crystal	symmetry	system	method	remark	result
V₂NbHfO₈	Cm	-	DFT-PBEsol	-	density of states within about 0.4 eV of the Fermi level 0.300 states/eV per atom; spin polarisation near the Fermi level 97.63 %; largest spin moment on one atom 1.153 μB
B-Nb2O5	C2/c	Zr substituting for Nb, 1 in 8	DFT-r2SCAN	-	substitution energy 0.61 eV
RuZr₄	P1̄	-	PET-OMAD-S (machine-learned potential)	-	bulk modulus 103 GPa
Sc5Si3	P63/mcm	W substituting for Sc (15-fold site), 1 in 30	DFT-r2SCAN	-	density of states within about 0.4 eV of the Fermi level 0.598 states/eV per atom
NbW6Mo	P4/mmm	Ta substituting for Nb, 1 in 4	DFT-r2SCAN	-	density of states within about 0.4 eV of the Fermi level 0.392 states/eV per atom
IrAgCs₂Cl₆	Fm3̄m	-	DFT-r2SCAN	-	mean electron effective mass 0.41 m_e
paratellurite (tellurium dioxide)	-	lithium-for-tellurium substitution (Li_Te), 6.25% Li doping	DFT-r2SCAN	-	lattice constant a 4.847 Å; lattice constant c 7.431 Å; mean distance from the doped site to its 4 nearest neighbours 2.110 Å; change in volume per atom -3.431 %
Al₂Ga₃As₂Sb₃(100)	I4̄m2	slab thickness = 6.3 Å	HLE17	doubtful: the cells may differ in a second way, such as a distortion that only some of them made, so their differences needn't come from the stated change	electron affinity 5.22 eV
Tl3PO4	P63	Ge substituting for P, 1 in 4	PET-OMat-S (machine-learned potential)	-	substitution energy 4.06 eV
RhTa₃	Pm3̄n	neutral antisite tantalum on the rhodium sublattice (Ta_Rh), calculated in a cell of 32 atoms	DFT-r2SCAN	-	mean outward shift of the defect site's first shell of neighbours 0.004 Å; largest shift of a host atom 0.017 Å
ilmenite-type magnesium titanate	-	sodium-for-titanium substitution (Na_Ti), 1 of 8 replaced	PBEsol+SOC	-	net spin moment of the cell 3 μB; largest spin moment on one atom 0.515 μB; largest orbital moment on one atom, in size 0.005 μB
SnGe3	P3m1	neutral Sn-on-Ge antisite (site 5 of 6), 32-atom cell	rev-vdW-DF2	-	density of states within about 0.4 eV of the Fermi level 0.185 states/eV per atom
AgCsBr₂	-	(100) surface slab, thickness ≈ 10 Å, Au substituted for the outermost Ag	DFT-HSE06	-	computed smallest direct gap 3.750 eV
Pd₄MgAs₂	P1	neutral palladium interstitial (Pdᵢ), 28-atom simulation cell, with respect to the elemental phases	MS-PBEl	doubtful: it includes the strain energy of another functional's geometry	formation energy 0.10 eV
BiCs₄SbO₅	Cm	-	MACE-MPA-0+D3(BJ) (machine-learned potential)	-	volume 28.0 Å³/atom
Sn₂RhCo₃Sc₂	Fmmm	-	PBEsol+DMFT	doubtful: the result may owe much to the strain of another method's geometry	mass enhancement of the quasiparticles 1.663
IrRh3	Pmmm	-	r2SCAN+SOC	-	volume 13.8 Å³/atom
Al₂Ta₅TiC₄	P3m1	gallium-for-aluminum substitution (Ga_Al) (next to 6 Al and 6 Ta), 1 of 8 replaced	DFT-HSE06	-	density of states within about 0.4 eV of the Fermi level 0.214 states/eV per atom
BiCa₄Sb₃O₁₄	C2/m	-	DFT-HSE06	-	computed band gap 2.84 eV
VCa₂O₄	-	(010) surface slab, thickness ≈ 14 Å, indices referred to the ordered cell, Pb substituted for the outermost Ca	DFT-PBEsol	-	work function 3.58 eV
Pt₃S₂Se₂Te₂	Cm	-	DFT-PBEsol	-	shortest distance between two atoms 2.372 Å
Al₄Fe₃	I4/mmm	-	LDA+SOC	-	net magnetic moment 0.42 μB/atom
CaLi₂Br₄	C2/m	-	HISS	-	computed band gap 6.46 eV
IrSr₂Ge	R3m	nickel-for-iridium substitution (Ni_Ir), 25% Ni doping	DFT (LDA)	-	density of states within about 0.4 eV of the Fermi level 0.838 states/eV per atom
germanium carbide	P4₂/mnm	-	DFT (LDA)	-	mean electron effective mass 0.36 m_e
Mo₃NbTi₂N₆	R3	carbon-for-nitrogen substitution (C_N) (site 1 of 2), 1 of 24 replaced	DFT-PBEsol	-	density of states within about 0.4 eV of the Fermi level 0.331 states/eV per atom
BiAuSr(112̄0)	P6̄m2	slab thickness = 11.9 Å	DFT-r2SCAN	-	density of states within about 0.2 eV of the Fermi level 0.276 states/eV per atom
ordered ScAs₀.₅Sb₀.₅	P4/mmm	-	optB86b-vdW	-	density of states within about 0.4 eV of the Fermi level 0.177 states/eV per atom
Co₇Zr₄Ge₆	Im3̄m	tin-for-germanium substitution (Sn_Ge), 1 of 12 replaced	r2SCAN+SOC	-	density of states within about 0.4 eV of the Fermi level 0.538 states/eV per atom
CuAg₂PTe₄	I4̄	neutral krypton at an interstitial site (Krᵢ), calculated in a cell of 32 atoms	DFT-HSE06	-	computed widest gap near the Fermi level 0.513 eV; computed gap between filled and empty levels 0.513 eV
double perovskite IrCeSr₂O₆	-	neutral cerium vacancy (V_Ce), 40-atom simulation cell, with respect to the elemental phases	SevenNet-0 (machine-learned potential)	-	formation energy 7.99 eV
Ba2Ga3Al4Si	P-4m2	-	DFT-r2SCAN	-	volume 22.5 Å³/atom